First-principles data

DFT-r2SCAN run on Na4FeBi4As in I4/mmm finished: largest local moment = 2.42 μ_B, magnetic polarization J = 0.00 T, abs(P(E_F)) = 0.0 %, FM stabilisation energy against the most favourable competing order = -64 meV per magnetic atom
DFT-r2SCAN run on Zn2O(SeO4) in C2/c, #15, spin-unpolarized finished: ΔH_f = -1.10 eV per atom
DFT-HSE06 run on BaAlBO4 in F-43m, #216 finished: computed energy gap = 5.51 eV
r2SCANh run on Mg2FeO4 in C2/c, #15 finished: energy gap at the r²SCANh level = 2.02 eV, E_g,dir − E_g (r2SCANh) = 0.11 eV
r2SCAN+U run on Na2Ni3(PO4)2(OH)2 in C2/m finished: volume per atom = 10.2 A^3/atom
r2SCAN+rVV10 run on Fr2Ac3SbPo4 in R-3m, #166 finished: ΔH_f = -1.49 eV per atom
DFT-r2SCAN run on LiTa(BO3)2 in R-3 finished: ρ_calc = 5.15 g/cm³, energy relative to competing phases = 61 meV/atom, atomization energy per atom = 6.62 eV per atom
DFT-HSE06 run on Nb3I7 in P-1, #2 finished: computed energy gap = 0.83 eV
DFT-HSE06 run on silver plumbite (Ag2PbO2) in C2/c, #15 finished: computed direct band gap = 2.65 eV
DFT-r2SCAN run on TlAtF6 in Cmme finished: volume per atom = 17.3 A^3/atom
r2SCAN+U+rVV10 run on AlCrF6 in Fm-3m, #225 finished: ρ_calc = 3.18 g/cm³, energy relative to competing phases = 41 meV/atom
DFT-r2SCAN run on Y3Fe2C3 in I4/mmm, #139 finished: ΔH_f = -0.26 eV per atom